First-principles data

[DFT-PBEsol] Cl diffusion along the Mo Σ13(510)[001] symmetric tilt GB (bcc) (remark: the same calculation in r2SCAN missed its lab check; may depend on the cell's width): migration barrier of the Cl interstitial or interstitialcy (along [1-50]) = 2.99 eV